Calculated properties

formula & symmetry & case & measured & method & result \\
\hline
ordered Zr$_{0.5}$Ti$_{0.5}$O$_{2}$ & Pmma & -4.5% biaxial strain in the (001) plane & Zr0.5Ti0.5O2 (Pbcn): refractive index 2.2 (film, at 500 nm) & PBEsol & min. optical phonon freq. at Γ (imag. as negative) -139.4 cm⁻¹; ⟨ε$_{∞}$⟩ 5.428; direction-averaged n(0) 2.330 \\
In$_{2}$CH$_{2}$ & I-4m2 & - & - & PBEsol & min. optical phonon freq. at Γ (imag. as negative) -143.8 cm⁻¹ \\